Crystal; Space group; Case; Functional; Net moment [μB per atom]
FeCoB2; I-4m2; -0.5% uniaxial strain along [100]; DFT-PBEsol; 0.37
PtNi2; Immm; -1% uniaxial strain along [100]; DFT-PBEsol; 0.56
MnFePd₆; P4/mmm; -; RPBE; 1.10
SrMn₂As₂; P3̄m1; -0.8% (0001) biaxial strain; DFT-PBE; 0.00
W5Ni4Sb4; I4/m; -; DFT-PBE; 0.00
V₃Se₄; C2/m; moments aligned ferromagnetically; DFT-PBE; 0.28
Fe2Co3Ni3; Pmmm; +3% biaxial strain in the (001) plane; DFT-PBE; 1.48
L10 MnNi; P4/mmm; under 9 GPa pressure; DFT-r2SCAN; 0.00
FeB2; P6/mmm; +2.4% uniaxial strain along [0001]; WC; 0.22
CrNbO4; Cmmm; spins alternating (001) planes; DFT-r2SCAN; 0.00
Sr₂Cu₂CrO₅; Immm; -; DFT-r2SCAN; 0.00
CoAgCu₂; P2; -; DFT-PBE; 0.40
Bi₂FeAlO₆; R3; -; B3LYP; 0.50
K2In2V2O7; P1; -; PBE+U; 0.31
Eu₃CdO₄; Pm3̄m; -; DFT-PBE; 2.57
perovskite RbMnF₃; Pm3̄m; -; TPSS; 0.00